First-principles data

[r²SCAN on HSE06 geometries] β-SiC, C_Si–H_i, 3C polytype, charge 0, spin 1/2, about C3v symmetry, nucleus: C with 3 C at 1.57 Å and 1 H at 1.65 Å, part of the defect and with the most spin (remark: in a test radical the isotropic part was over 25% off the all-electron value): isotropic ¹³C hyperfine coupling a = 128 MHz, axial ¹³C hyperfine coupling b (A∥ = a + 2b) = 52.9 MHz
[DD-PBE0 on HSE06 geometries] cubic C (Fd-3m), Mg_C–N_C, charge +1, spin 1, about C3v symmetry, nucleus: C with 4 C at 1.53 to 1.54 Å, 3.7 Å from the atom with the most spin, mean of 6 alike: isotropic ¹³C hyperfine coupling a = 2.55 MHz, axial ¹³C hyperfine coupling b (A∥ = a + 2b) = 0.81 MHz, net spin on the atom (in its Voronoi cell) = 0.010 electrons